When orthorhombic Fe₂Pd₃ [Cmcm] (+−+− spin arrangement) is calculated with HSE, the mean density of states in a window of roughly ±0.4 eV centred on EF is 0.313 states/eV per atom, the maximum local spin moment is 3.477 μB and the energy difference E − E(ferromagnetic start) is 85.23 meV per Fe atom.
When monoclinic Au₈Zn₂Al [C2/m] is calculated with PBEsol+D3(BJ), the mean density of states in a window of roughly ±0.4 eV centred on EF is 0.264 states/eV per atom.
We ran GGA-PBEsol on rhombohedral GeSi₄C₂ [R3m] and found that its mean density of states in a window of roughly ±0.4 eV centred on EF is 0.211 states/eV per atom.
We ran LAK on trigonal SnGePb₄ [P-3m1] (at 1 GPa) and found that its mean density of states in a window of roughly ±0.4 eV centred on EF is 0.229 states/eV per atom.
We ran r²SCAN on trigonal Ta₂WSi₃C₆ [P3m1] and found that its mean density of states in a window of roughly ±0.4 eV centred on EF is 0.235 states/eV per atom.
We ran HSE on orthorhombic Pd₂Sn [Cmc2₁] and found that its mean density of states in a window of roughly ±0.4 eV centred on EF is 0.327 states/eV per atom.
We ran BEEF-vdW on tetragonal Pu₂InGa [P4/mmm] and found that its mean density of states in a window of roughly ±0.4 eV centred on EF is 2.417 states/eV per atom and its maximum local spin moment is 5.570 μB.
When cubic SbSe₂ [Pa-3] is calculated with PBEsol+D3(BJ), the mean density of states in a window of roughly ±0.4 eV centred on EF is 0.824 states/eV per atom.
When monoclinic LiMgSc₈Cd₂Zn₄ [P2/m] is calculated with N12, the mean density of states in a window of roughly ±0.4 eV centred on EF is 1.020 states/eV per atom.
We ran r²SCAN on V2Ni12Si7 [P-3] (on the lattice of Hf2Ni12Si7) and found that its mean density of states in a window of roughly ±0.4 eV centred on EF is 0.510 states/eV per atom, its spin polarization near EF is -8.31 % and its maximum local spin moment is 2.284 μB.
When monoclinic Nb₂V₂Cr₆CoNi [P2/m] is calculated with SCAN+rVV10, the mean density of states in a window of roughly ±0.4 eV centred on EF is 1.245 states/eV per atom.
When rhombohedral Zr₂WTi₂C₅ [R-3m] (at 8 GPa) is calculated with r²SCAN, the mean density of states in a window of roughly ±0.4 eV centred on EF is 0.224 states/eV per atom.
When orthorhombic MgPd₂Si₂ [Cmcm] is calculated with r²SCAN, the mean density of states in a window of roughly ±0.4 eV centred on EF is 0.281 states/eV per atom.
When orthorhombic MoCoPt₂ [Pmm2] (ferromagnetic alignment) is calculated with AM05, the mean density of states in a window of roughly ±0.4 eV centred on EF is 1.016 states/eV per atom, the spin polarization near EF is -22.76 % and the maximum local spin moment is 1.618 μB.
When rhombohedral Ti₇In₄ [R-3m] (+1% [0001] uniaxial strain) is calculated with DFT-LDA, the mean density of states in a window of roughly ±0.4 eV centred on EF is 1.362 states/eV per atom.
When trigonal Al₃VC₂P₂ [P-3m1] (same cell size and shape as Ti₃VC₂P₂) is calculated with r²SCAN+SOC, the mean density of states in a window of roughly ±0.4 eV centred on EF is 0.331 states/eV per atom.